DFT results

[r²SCAN] MgAu₂Ga (P6₃/mmc) (remark: not checked against measurements): Mg-s fraction of the projected DOS at the Fermi energy = 3 %, Mg-p fraction of the projected DOS at the Fermi energy = 4 %, Au-s fraction of the projected DOS at the Fermi energy = 10 %, Au-p fraction of the projected DOS at the Fermi energy = 12 %, Au d contribution to the projected density of states at the Fermi level = 16 %, Ga-s fraction of the projected DOS at the Fermi energy = 9 %